Computed values

| Crystal | Symmetry | Method | Result |
|---|---|---|---|
| anti-K2NiF4-type Sr₄Sb₂O | - | r2SCAN+rVV10 | DOS effective mass m_d* of the conduction band 0.31 m0; CB effective density of states at room temperature 4.3e+18 per cm³; energy of the next conduction band above the lowest one 0.46 eV; m_h 0.50 m0; density of states effective mass of holes 1.0 m0; N_v at room temperature 2.6e+19 per cm³ |
| Pb2HgF6 | Immm | r2SCAN | DOS effective mass m_d* of the conduction band 2.0 m0; CB effective density of states at room temperature 7.1e+19 per cm³; energy of the next conduction band above the lowest one 2.31 eV; m_h 5.9 m0; density of states effective mass of holes 13 m0; N_v at room temperature 1.2e+21 per cm³ |
| gallium tin telluride (Ga₄SnTe₇) | No. 31 | r2SCAN+rVV10 | DOS effective mass m_d* of the conduction band 0.86 m0; CB effective density of states at room temperature 2e+19 per cm³; energy of the next conduction band above the lowest one 0.17 eV; m_h 1.3 m0; density of states effective mass of holes 2.5 m0; N_v at room temperature 9.8e+19 per cm³ |
| Al₂MgSi₆O₁₆ | No. 1 | r2SCAN | DOS effective mass m_d* of the conduction band 0.60 m0; CB effective density of states at room temperature 1.2e+19 per cm³; energy of the next conduction band above the lowest one 1.84 eV; m_h 7.9 m0; density of states effective mass of holes 13 m0; N_v at room temperature 1.2e+21 per cm³ |
| C₂H₁₂N₂O₇P₂ | No. 2 | r2SCAN+rVV10 | DOS effective mass m_d* of the conduction band 0.75 m0; CB effective density of states at room temperature 1.6e+19 per cm³; energy of the next conduction band above the lowest one 1.14 eV; m_h 11 m0; density of states effective mass of holes 12 m0; N_v at room temperature 1.1e+21 per cm³ |
| potassium silver fluoride (K₃AgF₄) | No. 139 | r2SCAN | DOS effective mass m_d* of the conduction band 0.61 m0; CB effective density of states at room temperature 1.2e+19 per cm³; energy of the next conduction band above the lowest one 4.26 eV; m_h 4.3 m0; density of states effective mass of holes 13 m0; N_v at room temperature 1.2e+21 per cm³ |
| cesium nickel arsenide (Cs₄NiAs₂) | No. 166 | r2SCAN+rVV10 | DOS effective mass m_d* of the conduction band 3.1 m0; CB effective density of states at room temperature 1.4e+20 per cm³; energy separation to the next conduction band of the same spin 0.05 eV; m_h 3.8 m0; density of states effective mass of holes 3.2 m0; N_v at room temperature 1.5e+20 per cm³ |
| CeMg2TiN4 | Pmn21 | r2SCAN | DOS effective mass m_d* of the conduction band 13 m0; CB effective density of states at room temperature 1.1e+21 per cm³; energy of the next conduction band above the lowest one 0.00 eV; m_h 1.1 m0; density of states effective mass of holes 2.2 m0; N_v at room temperature 7.9e+19 per cm³ |